Simulation summary

According to r²SCAN, NiRhAl₂ [P4/mmm, no. 123] has a shear modulus of 90 GPa and a Young's modulus of 234 GPa. According to r²SCAN, MgAg₅ [P6̄2m, no. 189] has a shear modulus of 29 GPa and a Young's modulus of 79 GPa. According to r²SCAN, Y6Bi17FeO36 [P1] has a shear modulus of 27 GPa and a Young's modulus of 71 GPa. At the r²SCAN level, B2 MnNi shows a shear modulus of 70 GPa and a Young's modulus of 183 GPa. According to r2SCAN+rVV10, ternary skutterudite Rh2Ge3Se3 [R-3] has a shear modulus of 69 GPa and a Young's modulus of 173 GPa. At the r²SCAN level, Sc₂ZrOs₂Cd [P3̄m1, no. 164] shows a shear modulus of 58 GPa and a Young's modulus of 153 GPa. In the lab, MgO (Fm-3m) shows a shear modulus of 130.2 GPa (periclase (rocksalt), 298 K, adiabatic) and a Young's modulus of 332 GPa (polycrystal). According to r²SCAN, MgO [Fm-3m] has a shear modulus of 135 GPa and a Young's modulus of 319 GPa. At the r2SCAN+rVV10 level, Ca2MgAl [Fm-3m] shows a shear modulus of 24 GPa and a Young's modulus of 58 GPa. At the r²SCAN level, thorium hexaboride (ThB₆) [Pm3̄m, no. 221] shows a shear modulus of 127 GPa and a Young's modulus of 315 GPa. At the LDA level, Y3SiN2 [P63/mmc] shows a shear modulus of 88 GPa and a Young's modulus of 216 GPa. At the r²SCAN level, ordered Mg₂Zr₀.₅Ti₂.₅O₈ [P1, no. 1] shows a shear modulus of 64 GPa and a Young's modulus of 163 GPa. At the r²SCAN level, MnCo4Ge6 [I-42m] shows a shear modulus of 73 GPa and a Young's modulus of 188 GPa. According to r²SCAN, hafnium(IV) sulfide (HfS₂) [P3̄m1, no. 164] has a shear modulus of 20 GPa and a Young's modulus of 49 GPa. According to r²SCAN, Mo₇Cr [R3̄m, no. 166] has a shear modulus of 121 GPa and a Young's modulus of 310 GPa. At the r²SCAN level, Ag3GeP7 [P21/m] shows a shear modulus of 37 GPa and a Young's modulus of 96 GPa. At the r²SCAN level, quadruple perovskite LaCu₃Ru₄O₁₂ shows a shear modulus of 91 GPa and a Young's modulus of 241 GPa.